Simulation summary

Br1 Cl2 Y1 (C2/m)
functional: r2SCAN+rVV10 shifted to the HSE06 gap
refractive index at long wavelengths: 1.78
electronic permittivity: 3.15
refractive index at 589 nm: 1.81
birefringence at long wavelengths: 0.047
birefringence at 589 nm: 0.053
Abbe number: 33

Li-Zr-Pt-Tl compound LiZrPtTl (F-43m)
functional: r2SCAN shifted to the HSE06 gap
refractive index at long wavelengths: 4.16
electronic permittivity: 17.3
refractive index at 589 nm: 6.51
onset of direct absorption at 1 per μm: 2.08 eV
calculated onset above band gap: 0.80 eV
onset of direct absorption at 10 per μm: 2.15 eV

B3 Ce1 Cl1 H12 Li1 (I-43m)
functional: r2SCAN shifted to the HSE06 gap
refractive index at long wavelengths: 1.55
electronic permittivity: 2.41
refractive index at 589 nm: 1.57
Abbe number: 66
onset of direct absorption at 1 per μm: 4.65 eV
calculated onset above band gap: 0.07 eV

manganese hafnium tantalum oxide MnHfTaO$_6$ (P4$_2$nm)
functional: r2SCAN+U shifted to the HSE06 gap
refractive index at long wavelengths: 2.15
electronic permittivity: 4.61
refractive index at 589 nm: 2.22
birefringence at long wavelengths: 0.189
birefringence at 589 nm: 0.206
Abbe number: 18

Ba-Mg-Bi compound Ba$_2$Mg$_2$Bi$_3$ (C2/m)
functional: r2SCAN+rVV10 shifted to the HSE06 gap
refractive index at long wavelengths: 3.47
electronic permittivity: 12.0
refractive index at 589 nm: 3.99
birefringence at long wavelengths: 0.313
birefringence at 589 nm: 0.433
onset of direct absorption at 1 per μm: 0.86 eV

LiTlNpBr5 (C2/c)
functional: r2SCAN+rVV10 shifted to the HSE06 gap
refractive index at long wavelengths: 1.83
electronic permittivity: 3.36
refractive index at 589 nm: 1.87
birefringence at long wavelengths: 0.057
birefringence at 589 nm: 0.060
Abbe number: 30

radium lutetium ruthenium oxide Ra$_2$LuRuO$_6$ (Fm-3m)
functional: r2SCAN shifted to the HSE06 gap
refractive index at long wavelengths: 2.32
electronic permittivity: 5.40
refractive index at 589 nm: 2.50
onset of direct absorption at 1 per μm: 2.79 eV
calculated onset above band gap: 0.58 eV
onset of direct absorption at 10 per μm: 2.88 eV

tantalum vanadium oxide TaVO$_4$ (Cmmm)
functional: r2SCAN+U shifted to the HSE06 gap
refractive index at long wavelengths: 2.24
electronic permittivity: 5.03
refractive index at 589 nm: 2.34
birefringence at long wavelengths: 0.257
birefringence at 589 nm: 0.308
onset of direct absorption at 1 per μm: 2.93 eV

Cu2WO4 (P-1)
functional: r2SCAN shifted to the HSE06 gap
refractive index at long wavelengths: 2.46
electronic permittivity: 6.04
refractive index at 589 nm: 2.71
birefringence at long wavelengths: 0.178
birefringence at 589 nm: 0.220
onset of direct absorption at 1 per μm: 2.40 eV

barium titanium oxide BaTiO$_3$ (P-3m1)
functional: r2SCAN shifted to the HSE06 gap
refractive index at long wavelengths: 2.22
electronic permittivity: 4.91
refractive index at 589 nm: 2.30
birefringence at long wavelengths: 0.039
birefringence at 589 nm: 0.044
Abbe number: 19
experiment: BaTiO3 (P4mm): refractive index = 2.4 (average), electronic permittivity = 5.76 (approximate, square of visible refractive index 2.4), size of the birefringence = 0.056 (single crystal, at 546 nm, 298 K)

CuZn(SeO3)2 (P21/c)
functional: r2SCAN shifted to the HSE06 gap
refractive index at long wavelengths: 2.02
electronic permittivity: 4.07
refractive index at 589 nm: 2.07
birefringence at long wavelengths: 0.126
birefringence at 589 nm: 0.131
Abbe number: 25

Cl2 Hf1 I2 (P2/c)
functional: r2SCAN+rVV10 shifted to the HSE06 gap
refractive index at long wavelengths: 2.10
electronic permittivity: 4.42
refractive index at 589 nm: 2.23
birefringence at long wavelengths: 0.255
birefringence at 589 nm: 0.348
Abbe number: 11